{"compound": "β-LaOH", "method": "the learned potential PET-MAD, at its own relaxed structure and not DFT's", "relaxed volume (MLIP only) [Å3/atom]": 14.63, "ΔE_f (MLIP-only relaxation) [eV/atom]": -2.420, "ΔE_hull from MLFF-only structural relaxation [meV per atom]": 15}
{"compound": "Ba2Ru", "space_group": "P-3m1", "method": "DFT-PBE", "volume per atom [Å3/atom]": 42}
{"compound": "SrCa2Pt", "space_group": "Pnma", "method": "DFT-r2SCAN", "crystallographic density D_x [g/cm³]": 4.65, "energy above the convex hull of competing phases [meV per atom]": 47, "E_coh [eV/atom]": 3.50, "electronic density of states at the Fermi level N(E_F) [per eV per atom]": 0.49}
{"compound": "LaCuC", "space_group": "P42/mmc", "system": "compare: mixture", "method": "LDA against the same mixture", "formation energy with respect to competing phases (LDA) [meV per atom]": 104}